HSE06 hybrid DFT run on ZnO, (Cu_Zn–Li_Zn) defect complex, charge -1, spin 1/2, about Cs symmetry, nucleus: Zn with 4 O at 1.97 to 1.98 Å, 3.25 Å from the atom with the most spin, mean of 2 alike (remark: the isotropic part lacks core polarization) finished: principal component of A(⁶⁷Zn) with the smallest absolute value = 0.44 MHz, ⁶⁷Zn principal hyperfine coupling constant (intermediate in magnitude) = 0.77 MHz, ⁶⁷Zn principal hyperfine coupling constant (largest in magnitude) = 1.52 MHz
HSE06 hybrid DFT run on rutile SnO2, (N_O–Zn_Sn) defect complex, charge 0, spin 1/2, about C1 symmetry, nucleus: Zn with 5 O at 1.92 to 2.22 Å, part of the defect, 2.46 Å from the atom with the most spin (remark: the isotropic part lacks core polarization) finished: principal component of A(⁶⁷Zn) with the smallest absolute value = -7.77 MHz, ⁶⁷Zn principal hyperfine coupling constant (intermediate in magnitude) = -9.82 MHz, ⁶⁷Zn principal hyperfine coupling constant (largest in magnitude) = -14.3 MHz